Calculated properties

TaNbN2 [P-6m2]
functional: r2SCAN
remark: doubtful: it includes the strain energy of another functional's geometry
ΔE relative to the P-62m configuration: -0.801 meV/atom